LAK on r²SCAN geometries run on amorphous InGaZnO4, O atom (bonded to 2 In and 2 Ga; to 2 Ga and 1 Zn without the defect; 1.70 Å from the defect) at an O vacancy with one H 4.1 Å away (charge -1; as H on metal; the missing O was bonded to 2 Ga and 1 Zn; the metals nearest to the vacant site are In at 2.0 Å, In at 2.1 Å, In at 2.4 Å, Ga at 2.8 Å and Ga at 3.5 Å) (remark: such values missed their lab check; a learned potential made the glass; it may ionize in a larger cell; metals trap two of the electrons, and in HSE06 such forms are almost never as stable as charge +1) finished: quadrupole coupling C_Q of ¹⁷O = 1.92 MHz
LAK on r²SCAN geometries run on amorphous In-Ga mixed oxide with a molar In-to-Ga ratio of 1:5, O atom (bonded to 3 Ga; 3.25 Å from the defect) at an O vacancy with one H 2.9 Å away (charge -1; as H on metal; the missing O was bonded to 4 Ga; the metals nearest to the vacant site are Ga at 1.4 Å, Ga at 1.5 Å, Ga at 2.4 Å, Ga at 3.5 Å and Ga at 3.8 Å) (remark: such values missed their lab check; a learned potential made the glass; metals trap two of the electrons, and in HSE06 such forms are almost never as stable as charge +1) finished: quadrupole coupling C_Q of ¹⁷O = 5.72 MHz
LAK on r²SCAN geometries run on amorphous In-Ga oxide (In:Ga = 1:2), O atom (bonded to 1 In and 2 Ga; 2.64 Å from the defect) at interstitial H (charge -1; as H on metal; nearest metals Ga at 1.7 Å, Ga at 1.9 Å, In at 3.3 Å, Ga at 3.4 Å and Ga at 3.4 Å) (remark: such values missed their lab check; a learned potential made the glass; usually not the lowest form at this charge) finished: quadrupole coupling C_Q of ¹⁷O = 4.66 MHz
r2SCAN meta-GGA run on amorphous In-Ga-Zn oxide (In:Ga:Zn = 2:3:1), O atom (bonded to 2 In and 1 Ga; 3.81 Å from the defect) at an O vacancy holding one H (charge -1; as H on metal; the missing O was bonded to 1 In and 2 Ga; nearest metals Ga at 1.7 Å, In at 1.8 Å, Ga at 2.1 Å, Ga at 3.0 Å and Ga at 3.5 Å) (remark: such values missed their lab check; a learned potential made the glass; the structure isn't a minimum in HSE06; metals trap two of the electrons, and in HSE06 such forms are almost never as stable as charge +1; includes a lasting rearrangement of the glass) finished: quadrupole coupling C_Q of ¹⁷O = 4.90 MHz, field-gradient asymmetry η = 0.27